Within HSE06 on r2SCAN geometries, an H atom (neighbours In at 1.86 Å (which has 5 O), In at 2.34 Å (5 O); nearest O at 2.67 and 2.82 Å) at an O vacancy holding one H (charge +1; as H on metal; the missing O was bonded to 3 In; nearest metals In at 2.3 Å, In at 2.7 Å, In at 2.8 Å, In at 2.8 Å and In at 3.6 Å) in a-In₂O₃ (remark: such values missed their lab check, which had only other elements; a learned potential made the glass) is found to have a quadrupole coupling C_Q of ²H of 0.037 MHz and a field-gradient asymmetry η of 0.39.

An H atom (neighbours Zn at 1.61 Å (which has 3 O), In at 2.11 Å (5 O); nearest O at 2.42 and 2.65 Å) at interstitial H (charge -1; as H on metal; nearest metals Zn at 1.6 Å, In at 2.1 Å, Ga at 2.7 Å, In at 2.8 Å and In at 3.3 Å) in amorphous mixed oxide of indium, gallium and zinc in the atomic proportions 2:2:1 was studied in HSE06 on r2SCAN geometries (remark: such values missed their lab check, which had only other elements; a learned potential made the glass; usually not the lowest form at this charge; includes a lasting rearrangement of the glass), where its quadrupole coupling C_Q of ²H equals 0.060 MHz and its field-gradient asymmetry η equals 0.30.

Within HSE06 on r2SCAN geometries, an H atom (of a hydroxyl; nearest O at 0.970 and 2.21 Å; its O has Zn at 2.01 Å (which has 4 O), Zn at 2.26 Å (5 O), In at 2.32 Å (6 O)) at interstitial H (charge -1; as a hydroxyl; nearest metals Zn at 2.3 Å, Zn at 2.5 Å, Zn at 2.7 Å, In at 2.7 Å and In at 2.8 Å) in amorphous mixed oxide of indium, gallium and zinc in the atomic proportions 4:2:3 (remark: such values missed their lab check, which had only other elements; a learned potential made the glass; it may ionize in a larger cell; metals trap two of the electrons, and in HSE06 such forms are almost never as stable as charge +1) is found to have a quadrupole coupling C_Q of ²H of 0.292 MHz and a field-gradient asymmetry η of 0.08.

Within LAK on r2SCAN geometries, an H atom (neighbours Zn at 1.83 Å (which has 4 O), In at 1.95 Å (5 O), In at 2.00 Å (5 O); nearest O at 2.36 and 2.37 Å) at an O vacancy holding one H (charge -1; as H on metal; the missing O was bonded to 3 In and 1 Zn; nearest metals In at 1.7 Å, In at 2.3 Å, In at 2.5 Å, In at 2.5 Å and Zn at 3.5 Å) in indium zinc oxide (amorphous, 1 In per 1 Zn) (remark: such values missed their lab check, which had only other elements; a learned potential made the glass; it may ionize in a larger cell; metals trap two of the electrons, and in HSE06 such forms are almost never as stable as charge +1) is found to have a quadrupole coupling C_Q of ²H of -0.041 MHz and a field-gradient asymmetry η of 0.66.

Within LAK on r2SCAN geometries, an H atom (neighbours Ga at 1.63 Å (which has 3 O), Zn at 1.84 Å (4 O); nearest O at 2.60 and 2.67 Å) at an O vacancy holding one H (charge +1; as H on metal; the missing O was bonded to 1 In, 1 Ga and 1 Zn; nearest metals Zn at 2.0 Å, Ga at 2.0 Å, In at 2.5 Å, Ga at 2.7 Å and Ga at 3.1 Å) in a-InGaZnO₄ (remark: such values missed their lab check, which had only other elements; a learned potential made the glass) is found to have a quadrupole coupling C_Q of ²H of 0.059 MHz and a field-gradient asymmetry η of 0.46.

Within r2SCAN, an H atom (of a hydroxyl; nearest O at 0.984 and 1.89 Å; its O has Zn at 2.01 Å (which has 4 O), Ga at 2.03 Å (4 O)) at interstitial H (charge -1; as a hydroxyl; nearest metals Zn at 2.6 Å, Ga at 2.6 Å, Ga at 2.7 Å, In at 3.3 Å and In at 3.3 Å) in amorphous mixed oxide of indium, gallium and zinc in the atomic proportions 1:3:2 (remark: such values missed their lab check, which had only other elements; a learned potential made the glass; metals trap two of the electrons, and in HSE06 such forms are almost never as stable as charge +1) is found to have a quadrupole coupling C_Q of ²H of 0.239 MHz and a field-gradient asymmetry η of 0.04.

Within r2SCAN, an H atom (neighbours Ga at 1.60 Å (which has 3 O), In at 1.92 Å (5 O); nearest O at 2.41 and 2.51 Å) at an O vacancy holding two H (charge +2; as one H on metal and a hydroxyl; the missing O was bonded to 2 In, 1 Ga and 1 Zn; nearest metals Ga at 1.8 Å, In at 2.2 Å, Zn at 2.5 Å, In at 2.5 Å and In at 3.6 Å) in amorphous mixed oxide of indium, gallium and zinc in the atomic proportions 2:3:1 (remark: such values missed their lab check, which had only other elements; a learned potential made the glass) is found to have a quadrupole coupling C_Q of ²H of 0.102 MHz and a field-gradient asymmetry η of 0.08.

An H atom (of a hydroxyl; nearest O at 0.993 and 1.77 Å; its O has Ga at 2.00 Å (which has 6 O), In at 2.18 Å (6 O), In at 2.51 Å (6 O)) at interstitial H (charge +1; as a hydroxyl; nearest metals Ga at 2.4 Å, In at 2.6 Å, In at 2.6 Å, In at 2.9 Å and Ga at 3.2 Å) in amorphous mixed oxide of indium, gallium and zinc in the atomic proportions 4:1:1 was studied in HSE06 on r2SCAN geometries (remark: such values missed their lab check, which had only other elements; a learned potential made the glass), where its quadrupole coupling C_Q of ²H equals 0.211 MHz and its field-gradient asymmetry η equals 0.04.